DFT results

HISS predicts that the (110) tetragonal ordered Sn₀.₈Ge₀.₂Se surface (space group I4, #79) (t_film = 13.1 Å) has an electron affinity of 3.58 eV.

TASK gives the (110) orthorhombic CsRbTe₃ surface (space group Cmc2₁, #36) (t_film = 20.5 Å) an electron affinity of 2.55 eV.